Formula	Space group	System	Method	Result
monoclinic scandium bismuth iron oxide Sc$_{2}$BiFeO$_{6}$	Cm, #8	+1% biaxial strain in the (001) plane	PBEsol	distance from scandium to the furthest atom in its first coordination sphere 2.098 angstrom; perpendicular strain ε$_{⊥}$ along the (001) normal -0.627 %
Sc4AlN5	C2/m	+2% biaxial strain in the (010) plane	PBE	distance from scandium to the furthest atom in its first coordination sphere 2.345 angstrom; perpendicular strain ε$_{⊥}$ along the (010) normal -0.839 %
monoclinic NbScLaNaO$_{6}$	C2/m, #12	+2% uniaxial strain along [100]	r2SCAN	distance from scandium to the furthest atom in its first coordination sphere 2.140 angstrom; mean lateral strain ε$_{lat}$ -0.428 %
monoclinic scandium tantalum oxide ScTaO$_{4}$	Pc, #7	at 3 GPa	PBEsol	distance from scandium to the furthest atom in its first coordination sphere 2.222 angstrom; relative volume change -1.735 %
monoclinic In$_{3}$AlSc$_{2}$Y$_{2}$N$_{8}$	P2, #3	+1.5% uniaxial strain along [001]	PBE	distance from scandium to the furthest atom in its first coordination sphere 2.343 angstrom; mean lateral strain ε$_{lat}$ -0.329 %
orthorhombic scandium cobalt silicide ScCoSi	Pnma, #62	-	PBEsol	distance from scandium to the furthest atom in its first coordination sphere 3.285 angstrom
orthorhombic yttrium scandium indium nitride YSc$_{6}$InN$_{8}$	Pmm2, #25	+0.75% biaxial strain in the (001) plane	PBE	distance from scandium to the furthest atom in its first coordination sphere 2.348 angstrom; perpendicular strain ε$_{⊥}$ along the (001) normal -0.360 %
monoclinic scandium oxide Sc$_{2}$O$_{3}$	C2/m, #12	-1.2% uniaxial strain along [001]	r2SCAN	distance from scandium to the furthest atom in its first coordination sphere 2.363 angstrom; mean lateral strain ε$_{lat}$ 0.276 %
monoclinic scandium indium nitride Sc$_{3}$In$_{2}$N$_{5}$	C2/m, #12	+0.5% uniaxial strain along [001]	PBEsol	distance from scandium to the furthest atom in its first coordination sphere 2.297 angstrom; mean lateral strain ε$_{lat}$ -0.099 %
orthorhombic ScHO$_{2}$	Cmc2$_{1}$, #36	at 6 GPa	r2SCAN+D3(BJ)	distance from scandium to the furthest atom in its first coordination sphere 2.142 angstrom; relative volume change -6.132 %
YSc2AlN4	C2	-1.5% biaxial strain in the (100) plane	PBEsol	distance from scandium to the furthest atom in its first coordination sphere 2.297 angstrom; perpendicular strain ε$_{⊥}$ along the (100) normal 0.706 %
monoclinic intermetallic ScNbNi$_{2}$	Pm, #6	+2.4% uniaxial strain along [100]	PBEsol	distance from scandium to the furthest atom in its first coordination sphere 2.686 angstrom; mean lateral strain ε$_{lat}$ -0.803 %
monoclinic yttrium scandium nitride Y$_{2}$Sc$_{3}$N$_{5}$	C2/m, #12	-1.5% biaxial strain in the (001) plane	PBE	distance from scandium to the furthest atom in its first coordination sphere 2.363 angstrom; perpendicular strain ε$_{⊥}$ along the (001) normal 0.805 %
monoclinic ScLaSi$_{2}$O$_{7}$	C2, #5	-3% biaxial strain in the (001) plane	PBE	distance from scandium to the furthest atom in its first coordination sphere 2.223 angstrom; perpendicular strain ε$_{⊥}$ along the (001) normal 3.280 %
orthorhombic scandium niobium hydride ScNbH$_{2}$	Pmmm, #47	-	PBE	distance from scandium to the furthest atom in its first coordination sphere 2.013 angstrom
monoclinic scandium indium gallium nitride Sc$_{3}$InGaN$_{5}$	Cm, #8	+1.2% biaxial strain in the (001) plane	PBEsol	distance from scandium to the furthest atom in its first coordination sphere 2.289 angstrom; perpendicular strain ε$_{⊥}$ along the (001) normal -0.935 %
monoclinic scandium aluminum nitride ScAl$_{2}$N$_{3}$	Cm, #8	+2.4% uniaxial strain along [100]	PBE	distance from scandium to the furthest atom in its first coordination sphere 2.151 angstrom; mean lateral strain ε$_{lat}$ -0.686 %
monoclinic scandium gallium aluminum nitride ScGaAl$_{2}$N$_{4}$	Pm, #6	+2.25% uniaxial strain along [010]	PBEsol	distance from scandium to the furthest atom in its first coordination sphere 2.131 angstrom; mean lateral strain ε$_{lat}$ -0.670 %
monoclinic lanthanum yttrium scandium oxide LaYSc$_{2}$O$_{6}$	Cm, #8	+1% biaxial strain in the (001) plane	LDA	distance from scandium to the furthest atom in its first coordination sphere 2.239 angstrom; perpendicular strain ε$_{⊥}$ along the (001) normal -1.231 %
perovskite ScGdO$_{3}$	-	+3% uniaxial strain along [100]	PBE	distance from scandium to the furthest atom in its first coordination sphere 2.163 angstrom; mean lateral strain ε$_{lat}$ -0.946 %
Sc2AlN3	Immm	-	r2SCAN	distance from scandium to the furthest atom in its first coordination sphere 2.247 angstrom
monoclinic yttrium scandium indium nitride Y$_{2}$ScInN$_{4}$	Cm, #8	-0.75% uniaxial strain along [100]	PBE	distance from scandium to the furthest atom in its first coordination sphere 2.376 angstrom; mean lateral strain ε$_{lat}$ 0.166 %
monoclinic Al$_{3}$Sc$_{2}$B$_{3}$N$_{8}$	Pm, #6	at 2 GPa	r2SCAN	distance from scandium to the furthest atom in its first coordination sphere 2.274 angstrom; relative volume change -0.941 %
monoclinic scandium indium gallium nitride Sc$_{2}$InGa$_{3}$N$_{6}$	Pm, #6	-0.75% biaxial strain in the (010) plane	PBEsol	distance from scandium to the furthest atom in its first coordination sphere 2.263 angstrom; perpendicular strain ε$_{⊥}$ along the (010) normal 0.447 %